Task: estimate the r²SCAN with HSE06's shift result for amorphous silicon aluminum oxide (Al/(Si+Al) = 0.42) (remark: a learned potential made the glass).
Answer: computed Tauc bandgap E_g 6.48 eV and n(633 nm) 1.508

Task: estimate the r²SCAN with HSE06's shift result for amorphous Sb45P15As10Te30 (remark: a learned potential made the glass; this method failed a lab check: Tauc gap, between like materials).
Answer: computed Tauc bandgap E_g 0.400 eV

Q: What does r²SCAN with HSE06's shift give for amorphous As22Te49S29 (remark: a learned potential made the glass; this method failed a lab check: Tauc gap, between like materials)?
A: The computed Tauc bandgap E_g is 0.862 eV.

Q: What does r²SCAN with HSE06's shift give for a-LaON (42.3 at.% La, 46.2 at.% O and 11.5 at.% N) (remark: a learned potential made the glass)?
A: The computed Tauc bandgap E_g is 3.05 eV and the n(633 nm) is 2.264.